formula & symmetry & system & method & remark & E$_{surf}$ [J/m²] \\
\hline
orthorhombic RbTlTe(010) & Pnma & 10.2-Å-thick slab & PET-OMat-S (machine-learned potential) & - & 0.14 \\
monoclinic InAl$_{3}$As$_{4}$(010) & Cm & 8.2-Å-thick slab & DFT-PBE & doubtful: it includes the strain energy of another functional's geometry & 0.62 \\
orthorhombic IrWO$_{5}$(110) & Amm2 & 4.1-Å-thick slab & DFT (r2SCAN) & doubtful: it includes the strain energy of another functional's geometry & 0.97 \\
rhombohedral AgBiS$_{2}$(11$\bar{2}$0) & R$\bar{3}$m & 8.3-Å-thick slab & DFT-PBEsol & - & 0.23 \\
NaCl-type AgCl(110) & - & 9.6-Å-thick slab & DFT (r2SCAN) & - & 0.41 \\
trigonal InAlAsSb(11$\bar{2}$0) & P3m1 & 8.5-Å-thick slab & DFT (LDA) & - & 0.45 \\
orthorhombic TaNbN$_{2}$(100) & Imm2 & 8.8-Å-thick slab & DFT (LDA) & doubtful: it includes the strain energy of another functional's geometry & 3.51 \\
α-WB & I41/amd & (110) surface, 6.6 Å film & DFT-PBEsol & - & 2.68 \\
trigonal EuSnN$_{2}$(11$\bar{2}$0) & P3m1 & 3.8-Å-thick slab & PET-OMat-S (machine-learned potential) & - & 0.60 \\
monoclinic KYC$_{4}$(010) & C2/m & 7.7-Å-thick slab & DFT-PBE & - & 0.53 \\
B2 CoAl(110) & Pm$\bar{3}$m & 18.1-Å-thick slab & PET-OMat-S (machine-learned potential) & - & 2.08 \\
GeSiO4 & Cmmm & (010) surface, 12.3 Å film & DFT-PBE & doubtful: it includes the strain energy of another functional's geometry & 0.87 \\
beta-Ge$_{3}$N$_{4}$(0001) & P6$_{3}$/m & 7.8-Å-thick slab & MACE-MPA-0 (machine-learned potential) & - & 1.77 \\
monoclinic AgP$_{2}$(001) & P2$_{1}$/c & 14.2-Å-thick slab & MACE-MPA-0+D3(BJ) (machine-learned potential) & - & 1.20 \\
B19 MoIr(110) & Pmma & 5.9-Å-thick slab & DFT-PBE & - & 3.10 \\
SrCdGeTe4 & P-42m & (100) surface, 12.6 Å film & PET-OMat-S+D3(BJ) (machine-learned potential) & - & 0.33 \\